Simulation summary

ωB97M-V//ωB97X-D3(BJ) gives the gas-phase dissociation Si(nPr)Cl → Si(nPr) + Cl (remark: not checked against measurements) a 0 K bond dissociation energy of 4.63 eV.
DD-PBE0 gives interstitial O in amorphous In-Ga oxide (In:Ga = 2:1) (mean over sites) (remark: a learned potential made the glass; not checked against measurements, and a related check on crystals missed) a (0/2-) transition level below the conduction band of 1.11 eV and a (0/2-) transition level above the valence band of 2.09 eV.
r²SCAN gives V_AlV_Ca in CaAl4 (I4/mmm, No. 139) (remark: this method missed its lab check on diffusion in compounds; a lower path may exist) an Em in the basal plane of 1.75 eV, an Ea for diffusion in the a–b plane, formation energy included, stoichiometric material at 300 °C of 3.07 eV and an Em (⊥ c) from the lowest metastable minimum on the path of 1.61 eV.
HSE06 gives an N dangling bond (backed by two Ga and one Al) near the interface of SiO2 on the polar faces of Al0.25Ga0.75N (d = 1.1 Å into Al0.25Ga0.75N, interface 2: N-polar Al0.25Ga0.75N(000-1)/SiO2) (remark: one site in one model; this method missed its lab check) an isotropic HFCC (14N) of the atom with the largest spin population, charge state 0 of 33.3 MHz.
HSE06 band edges on the r2SCAN+rVV10 line-up predicts that a short-circuited W(110)/HfO2(100)/W(110) capacitor with a tetragonal (P42/nmc) film (8 cation planes thick, clamped to the polar phase's lattice, pseudocubic indices, fourfold axis in the plane along the polar phase's long axis, bcc W strained to fit the film, abrupt single-domain model) (remark: this method missed its lab check) has an electron barrier height averaged over both interfaces of 1.79 eV and a hole injection barrier averaged over the top and bottom electrodes of 4.42 eV.
rev-vdW-DF2 predicts that decomposition of adsorbed Rh(CH3)Cl2 to adsorbed RhCl2 and adsorbed CH3 on the Rh(111) surface has a Rh–C distance in the transition state, breaking bond of 2.17 Å, a rigid-slab imaginary frequency at the first-order saddle point, given as a positive number of 41 cm-1, a net charge on the adsorbate at the saddle point (Bader partitioning) of -0.54 e and a ZPE(TS) − ZPE(reactant state) of -0.05 eV.
r2SCAN-D4//ωB97X-D3(BJ) gives the gas-phase dissociative electron attachment e⁻ + Zr(SH) → Zr⁻ + SH (remark: not checked against measurements; a ground state's spin is unsure; an atom's spin-orbit lowering may be too small; the neutral has a lower form) a thermochemical reaction threshold ΔE(0 K) of 3.21 eV.
PBEsol + Landauer transport predicts that nitrogen occupying interstitial sites at the (110) twin boundary of MnP-structured NiSi (solute coverage 1.47 atoms/nm²) (remark: the same calculation in r2SCAN missed its lab check on pure metals' clean boundaries) has a solute-induced increase in specific grain boundary resistance of 0.2 fΩ m², a resistance-area product of 1.34 fΩ m², a mean probability of electron backscattering at the interface of 45.3 % and an area-normalised Landauer conductance, G/A of 0.3375 ×10¹⁵ S/m².
r2SCAN+rVV10 gives the reaction N-H* + HfCl4 → N-HfCl3* + HCl on AlN(0001) with three NH2 and one NH3 per four surface Al atoms (surface cell area 1.00 nm²) (remark: the polar slab has an unscreened field) a d_Hf-N (new bond, product state) of 2.31 Å.
r2SCAN+rVV10 gives the reaction NH2* + butanal → N=C4H8* + H2O on amorphous Si3N4, surface groups: 4.3 NH2/nm² + 4.3 NH/nm² (surface cell area 1.16 nm²) (remark: this method missed its lab check on barriers; its edge-sharing tetrahedra may be unusually reactive; one patch of a glass that a learned potential made; the slab has a lower form) a ΔE‡ (from the adsorbed state) of 1.51 eV and an apparent activation energy relative to the separated reactants of 0.80 eV.
GGA-PBEsol gives Dy-substituted wurtzite AlN (25% cation-site substitution) (0 GPa, Al36Dy12N48 quasirandom supercell, single configuration) (remark: the same calculation in r2SCAN+rVV10 missed its lab check) a k_t² of 11.8 %.
PBE0-D3(BJ)//ωB97X-D3(BJ) gives the gas-phase dissociative ionization e⁻ + InMe3(CO) → InMe2(CO)⁺ + CH3 + 2 e⁻ (remark: not checked against measurements) a thermochemical reaction threshold ΔE(0 K) of 8.21 eV.
r²SCAN gives Pb (Fm-3m) (r2SCAN structure) a vF (Fermi-surface average) of 14.9 ×10⁵ m/s.
GGA-PBEsol gives the FCC Ir (111) / C11b MoSi2 (110) heterostructure (listed bottom to top, 3:1 surface-cell match, strain ≤ 2.2%, close-packed rows parallel) (remark: the same calculation in r2SCAN missed its lab check; an idealized interface) a Wad (MoSi2 on Ir) of 4.87 J m⁻².
ωB97M-V/C-PCM//B3LYP-D4 gives the aqueous oxidation of the Ga-Sb bond of GaCl2(H2O)-SbH2 (a cluster model of GaSb) by Br2 (3 further explicit waters, etchant at 1 mol/L, multistep oxidation) (remark: this method missed its lab check; includes the metal's uptake of water; the metal may hold too few waters) a G(reactant complex) − G(separated reactants) at 25 °C of 34.9 kJ mol⁻¹, a Gibbs energy of the first intermediate relative to the separated reactants (with the bond whole and no new group other than water on the metal after the oxidant has split, 25 °C) of -119.4 kJ/mol, a Gibbs energy of the second intermediate relative to the separated reactants (with the bond whole and no new group other than water on the metal after the oxidant has split, 25 °C) of -167.0 kJ/mol, a relative Gibbs energy of TS3 (Ga-Sb scission, 25 °C, separated reactants = 0) of -162.3 kJ mol⁻¹ and a ΔG of the product complex vs. separated reactants (25 °C) of -243.8 kJ mol⁻¹.
harmonic transition-state theory on RPBE//rev-vdW-DF2 predicts that SiH3SiH2(a) → SiH3(a) + SiH2(a), CoSi2(110), Co/Si termination (remark: a bond is so stretched that an adsorbate may be little more than its pieces; the barrier may be far too high, as the path may not begin at the reactant's lowest pose; an earlier saddle may be higher) has a base-10 logarithm of the forward reaction rate constant in s⁻¹ at 200 °C of 7.2, a base-10 logarithm of the forward reaction rate constant in s⁻¹ at 300 °C of 8.1 and a base-10 logarithm of the forward reaction rate constant in s⁻¹ at 400 °C of 8.8.